First-principles data

compound; space group; system; method; remark; result
tetragonal SrTiO3; -; hydrogen interstitial defect paired with magnesium substituting for titanium (H_i–Mg_Ti), Cs-symmetric defect, net charge -1; DFT-r2SCAN; the perfect host has unstable modes in r2SCAN; "H-O bond distance at the defect site 0.973 angstrom; H···A distance (A = nearest acceptor faced by the defect H, here O) 1.848 angstrom; mean separation of the defect's magnesium atom from 4 neighbouring oxygen atoms 2.001 angstrom; net integrated spin magnetization 0 Bohr magnetons"
amorphous In-Ga-Zn-O (In:Ga:Zn = 2:1:1); -; "O atom (bonded to 1 In, 1 Ga and 2 Zn; 3.82 Å from the defect) at an O vacancy holding one H (charge -1; as H on metal; the missing O was bonded to 1 In, 1 Ga and 1 Zn; nearest metals Zn at 1.5 Å, Ga at 1.8 Å, In at 2.0 Å, Ga at 2.7 Å and Zn at 3.5 Å)"; HSE06 on r2SCAN geometries; "such values missed their lab check; a learned potential made the glass; the structure isn't a minimum in HSE06; it may ionize in a larger cell; metals trap two of the electrons, and in HSE06 such forms are almost never as stable as charge +1"; electric quadrupole coupling constant C_Q of the O-17 nucleus 4.25 MHz
AlH3(N(CH3)3)* → AlH2(N(CH3)3)* + H* on Rh(111) precovered with 6.0 Cl per nm²; -; slab cell with a surface area of 1.01 nm²; r2SCAN+rVV10//rev-vdW-DF2; "the same calculation in rev-vdW-DF2 missed its lab check on clean surfaces' barriers; the saddle has no imaginary mode on a rigid slab; the saddle is mainly another motion than the bond's breaking; the slab's lower magnetic state isn't used"; "transition-state energy referenced to the vapour-phase reactant -4.02 eV; ETS(covered) − ETS(clean), both relative to the gas phase 0.58 eV"
NbN; Fm-3m; [211] tensile deformation with full transverse and shear relaxation; DFT-r2SCAN; in r2SCAN the structure is unstable, or nearly so, even before it's strained; E (small strain) 224 GPa
Al(N(CH3)2)(hfac) adsorbed on Al/Cu-terminated η2-CuAl(001) (axes b < c < a); -; hfac: hexafluoroacetylacetonate; rev-vdW-DF2; -; "C–N bond length in the adsorbate 1.49 angstrom; longest Al–O bond in the adsorbed species 1.88 angstrom; longest O–C bond in the adsorbed species 1.47 angstrom; largest C-C bond length inside the adsorbate 1.52 angstrom; longest C–F bond in the adsorbed species 1.37 angstrom"
hydroxylated (001) surface of anatase TiO2 with 4.7 terminal OH groups per nm²; -; "F atom (in F3Ti; bonded to Ti; one of 3 alike) of the adsorbed product of the step O-H* + TiF4 → O-TiF3* + HF, θ = 0.78 nm⁻²"; PBEsol ΔSCF on r2SCAN+rVV10 geometries; "its lab check passed, but had no case like this; the real surface's full reconstruction is left out; the product may have lower forms"; BE(F 1s) relative to E_vac of the surface prior to adsorption (single-line experimental calibration) 690.02 eV
monoclinic ZrO2; P21/c; N on O's site next to Y on Zr's site, charge +3, spin 1/2, on the O site with 3 Zr at a mean 2.09 Å, about C1 symmetry, nucleus: O with 1 N at 1.34 Å and 3 Zr at 2.28 to 2.58 Å, 1.34 Å from the atom with the most spin; r2SCAN on HSE06 geometries; -; "¹⁷O nuclear quadrupole coupling e²Qq/h -11.4 MHz; atomic spin population (Voronoi partitioning) 0.174 electrons"
FE Hf0.5Zr0.5O2(111) (Pca2_1) between (111)-oriented rhodium plates with no voltage across them; -; 6 cation planes thick, ordered alloy, fcc Rh strained to fit the film, abrupt single-domain model, polarization counted from cubic fluorite, with 1/2 O added for each outermost cation at its top interface, polarized away from the top interface; r2SCAN+rVV10; not checked against measurements; change in conduction band offset at the top electrode relative to the stoichiometric interface 0.60 eV
bare C54-TiSi2(001); -; "surface Ti atom (bonded to 8 Si, and to Cl and P of the adsorbate; 0.1 Å above the adsorbate-free surface's top heavy atom) beside reacted PCl3 (split into P (on Si and Ti) and 3 × Cl (on Ti)), coverage 0.64 per nm²"; r2SCAN ΔSCF on r2SCAN+rVV10 geometries; "its lab check passed, but had no case like this; the thin slab distorts; the surface is metastable, as it has a lower form; its calibration, in a metal, may not carry over; other products may be lower"; Ti 2p3/2 binding energy (referenced to the Fermi level, calibrated to one measured line) 454.32 eV
Ni(PF3)4 adsorbed on Ni/Si-terminated NiSi(111) precovered with 5.2 Cl per nm²; -; 1.54 nm² cell; rev-vdW-DF2; "this method missed its lab check on clean surfaces; the search may have missed a lower arrangement of the layer"; "binding energy to the surface (negative if bound) -0.51 eV; adsorption energy relative to that on the clean surface (positive = destabilized) 0.02 eV"
dissociation of adsorbed HCOOH into adsorbed HCOO and H on Ir(100); -; -; harmonic transition-state theory on optB88-vdW//rev-vdW-DF2; the same calculation in rev-vdW-DF2 missed its lab check on barriers; "log10 k_fwd (s⁻¹) at 200 °C 10.9; log10 k_fwd (s⁻¹) at 300 °C 11.2; log10 k_fwd (s⁻¹) at 400 °C 11.5; common logarithm of the rate constant of the back reaction in s⁻¹ per site, at 300 °C and unit coverages 4.2; log10 of the reaction probability per gas-surface collision at 300 °C 0.0"
AlN; -; titanium substituting for aluminum (Ti_Al), charge -1, spin 1, about C3v symmetry, nucleus: Al with 4 N at 1.89 to 1.93 Å, 4.73 Å from the atom with the most spin; DFT-HSE06; the isotropic part lacks core polarization; "²⁷Al isotropic hyperfine coupling constant -0.77 MHz; ²⁷Al dipolar hyperfine coupling b (A∥ = a_iso + 2b) 0.07 MHz"
α-quartz SiO2; P3_221; potassium interstitial defect paired with boron substituting for silicon (K_i–B_Si), charge +1, spin 1/2, about C1 symmetry, nucleus: O with 1 Si at 1.65 Å and 1 K at 2.44 Å, with the most spin; r2SCAN on HSE06 geometries; -; "¹⁷O nuclear quadrupole coupling e²Qq/h -14.9 MHz; atomic spin population (Voronoi partitioning) 0.868 electrons"
ruthenium (10-10) surface, bare before adsorption, with 8.7 × 10¹⁴ Br atoms/cm² adsorbed; -; reaction Br(g) → Br(surface), 0.92 nm² slab cell; RPBE//r2SCAN+rVV10; "r2SCAN+rVV10 missed its lab check; r2SCAN+rVV10's magnetism here may be an artefact"; integral reaction energy at this coverage, averaged from zero coverage -2.63 eV
reaction cod* → cyclo[CCH2CH2CHCHCH2CH2CH]* + H* on Al/Cu-terminated θ-CuAl2(101); -; cod: 1,5-cyclooctadiene; harmonic transition-state theory on r2SCAN+rVV10//rev-vdW-DF2; the same calculation in rev-vdW-DF2 missed its lab check on barriers; "log10 k_fwd (s⁻¹) at 200 °C 3.7; log10 k_fwd (s⁻¹) at 300 °C 5.1; log10 k_fwd (s⁻¹) at 400 °C 6.1; common logarithm of the rate constant of the back reaction in s⁻¹ per site, at 300 °C and unit coverages 1.5; log10 of the reaction probability per gas-surface collision at 300 °C -5.5"
zinc-blende GaP; F-43m; Cu on Ga's site, charge -2, atom: Ga with 4 P at 2.32 to 2.38 Å, 3.8 Å from the defect; r2SCAN ΔSCF; "such values missed their lab check, which had only other elements; one k-point can split like atoms by about 0.3 eV"; "Ga 2p core-level shift relative to the perfect crystal -0.70 eV; initial-state component of the gallium 2p XPS chemical shift, referenced to the defect-free host -0.68 eV; core-hole screening component of the gallium 2p XPS chemical shift vs. the defect-free crystal -0.02 eV"
C migration along the coincidence-lattice interface of Cu(111) with Si-terminated 3C-SiC(111); -; commensurate 13:9 interface supercell, rotated 13.9°, SiC strained -1.4%/-1.4%; DFT-r2SCAN; "this method missed its lab check; an idealized interface"; segregation energy relative to the most stable site in bulk Cu (negative = favourable) -0.48 eV
initially bare α-Al2O3(1-102), after adsorbing 8.2 HBr per nm²; -; 1.22 nm² cell; rev-vdW-DF2//r2SCAN+rVV10; a rebuilt layer, which a real surface needn't reach; vacuum potential energy step change from the unmodified surface, relative to the deep-slab potential 2.62 eV
V_O with 2 added H near the a-HfO2/a-SiO2 interface; -; within non-crystalline HfO2, 1.2 Å from interface no. 1; DFT-r2SCAN; "one site in one model; the same calculation in HSE06 missed its lab check"; +2/0 trap level above the valence band edge of amorphous HfO2 2.59 eV
a-Ga-Zn-O (cation ratio Ga:Zn = 1:5); -; "O atom (bonded to 4 Zn; 3.04 Å from the defect) at interstitial H (charge -1; as H on metal; nearest metals Zn at 1.7 Å, Zn at 1.7 Å, Ga at 2.9 Å, Zn at 3.2 Å and Zn at 3.2 Å)"; HSE06 on r2SCAN geometries; "such values missed their lab check; a learned potential made the glass; usually not the lowest form at this charge"; electric quadrupole coupling constant C_Q of the O-17 nucleus 2.55 MHz
product complex of the gas-phase abstraction Cu(Me-amd) + O → Cu(CH3NC(CH2)NCH3) + OH; -; "triplet; Me-amd: N,N'-dimethylacetamidinate"; r2SCAN-D4//ωB97X-D3(BJ); not checked against measurements; ΔH(298 K) relative to separated reactants -384.4 kJ mol⁻¹
diamond(111), with one H on each top C atom, after adsorbing 9.1 O per nm²; -; 0.88 nm² cell; r2SCAN+rVV10; -; "avg. Bader charge, added O bonded to 1 C and 1 H -1.17 e; mean O-C bond length for added O bonded to 1 C and 1 H 1.441 angstrom; mean H–O bond length for added O bonded to 1 C and 1 H 0.989 angstrom"
CO on the unpassivated, W-terminated (0001) surface of WC; -; adsorbed without dissociation, 1.14/nm²; vdW-DF2; -; shortest adsorbate–surface C–W distance 2.01 angstrom
otherwise clean Si(001)-2×1 with a top layer of Ge; -; "reaction SnH2* → SnH* + H* (decomposition of an adsorbed fragment; the group's H moves to a surface Ge atom that is bonded to its site) bridging neighbouring atoms of two dimers in one row (Ge and Ge), A_cell = 2.36 nm²"; HSE06-D3(BJ)//r2SCAN+rVV10; "not checked against measurements; the reference surface relaxed to a lower form"; "total-energy change on reaction -0.28 eV; reaction energy (to the product, at the best site found) -0.72 eV"